Computed values

Within DFT-r2SCAN, monoclinic Sc<sub>2</sub>O<sub>3</sub> (calculated at 600 K) is found to have a median free path of the heat carriers of 4.9 nm, a median group velocity of heat-carrying phonons of 4.2 km s⁻¹ and a median lifetime of the phonons responsible for heat conduction of 1.1 ps.
monoclinic Y<sub>4</sub>GeTe<sub>4</sub> [C2/m, monoclinic] (calculated at 300 K) was studied in r2SCAN+rVV10, where its median free path of the heat carriers equals 46 nm, its median group velocity of heat-carrying phonons equals 1.9 km s⁻¹ and its median lifetime of the phonons responsible for heat conduction equals 22 ps.
Ag3TaTe4 [P-43m] (at 600 K) was studied in r2SCAN+rVV10, where its median free path of the heat carriers equals 41 nm, its median group velocity of heat-carrying phonons equals 1.1 km s⁻¹ and its median lifetime of the phonons responsible for heat conduction equals 33 ps.
mullite-type PbAlO(BO<sub>3</sub>) (calculated at 300 K) was studied in DFT-r2SCAN, where its median free path of the heat carriers equals 42 nm, its median group velocity of heat-carrying phonons equals 2.3 km s⁻¹ and its median lifetime of the phonons responsible for heat conduction equals 19 ps.
monoclinic Sr<sub>3</sub>MgSi<sub>2</sub>O<sub>8</sub> [C2/c, monoclinic] (calculated at 300 K) was studied in DFT-r2SCAN, where its median free path of the heat carriers equals 4.1 nm, its median group velocity of heat-carrying phonons equals 2.5 km s⁻¹ and its median lifetime of the phonons responsible for heat conduction equals 1.8 ps.
trigonal Ga<sub>4</sub>V<sub>2</sub>O<sub>9</sub> [P-3c1, trigonal] (calculated at 300 K) was studied in r2SCAN+U, where its median free path of the heat carriers equals 22 nm, its median group velocity of heat-carrying phonons equals 3.8 km s⁻¹ and its median lifetime of the phonons responsible for heat conduction equals 4.6 ps.
Within r2SCAN+U, Ca2Mo3O8 [P-1] (at 300 K) is found to have a median free path of the heat carriers of 38 nm, a median group velocity of heat-carrying phonons of 3.1 km s⁻¹ and a median lifetime of the phonons responsible for heat conduction of 11 ps.
Within r2SCAN+U, orthorhombic MnTeO<sub>3</sub> [Pnma, orthorhombic] (calculated at 300 K) is found to have a median free path of the heat carriers of 13 nm, a median group velocity of heat-carrying phonons of 2.4 km s⁻¹ and a median lifetime of the phonons responsible for heat conduction of 4.5 ps.